With HSE06 on r²SCAN geometries, we obtain for a Zn atom (bonded to 5 O; 3.77 Å from the defect) at interstitial H (charge +1; as a hydroxyl; nearest metals Zn at 2.5 Å, In at 2.5 Å, In at 2.8 Å, In at 2.9 Å and Ga at 2.9 Å) in amorphous multicomponent oxide with In, Ga and Zn cations in a mole ratio of 3:1:2 (remark: such values missed their lab check; a learned potential made the glass) a ⁶⁷Zn NQCC (C_Q) of 27.5 MHz.

With r²SCAN+rVV10, we obtain for the etch step (*O)3Si(NH2) + HF(g) + H2O(g) → (*O)2SiF(NH2) + *OH + H2O(g) (HF breaking the Si-O back bond, with H2O as the proton's relay) on α-cristobalite SiO₂(101) slab terminated by 4.9 single Si–OH groups per nm² of surface (computational cell spanning 1.63 nm² in the surface plane) (remark: this method missed its lab check on barriers; a proton is already shared or passed in the adsorbed state; other bonds change too) an activation barrier relative to the adsorbed reactants of 1.34 eV.

With r2SCAN, we obtain for a nitrogen–scandium defect pair (N_O–Sc_Hf) in HfO₂ in Pca2₁ (most stable geometry for each charge state) (remark: the supercell may bias an open shell's anisotropy; not checked against measurements) a gradient of formation energy against tensile biaxial strain, (001) plane, charge +3, p-type limit (EF at VBM) of -138 meV/% and a linear coefficient of E_f(ε) for uniaxial stress in the [100] direction, ε > 0 in tension, charge state +3, εF at the VBM of -63 meV/%.

Calculations on a C atom (bonded to 2 H, O and C; one of 4 alike) of intact adsorbed Si(OEt)4 on clean monoclinic ZrO₂(-111) slab (θ = 0.75 nm⁻²) with HSE06 ΔSCF on r²SCAN+rVV10 geometries (remark: its lab check passed, but had no case like this) yield a C 1s BE (vs. E_vac of the adsorbate-free surface, one-point calibration to experiment) of 291.74 eV.